Simulation summary

rev-vdW-DF2 predicts that Ir(CH2CHCCH2) adsorbed on Ir(211) has a shortest bond from adsorbate Ir to surface Ir of 2.53 Å, a shortest bond from adsorbate C to surface Ir of 2.04 Å, a longest C-C bond length within the adsorbate of 1.49 Å and a Ir-C bond length within the adsorbate of 2.09 Å.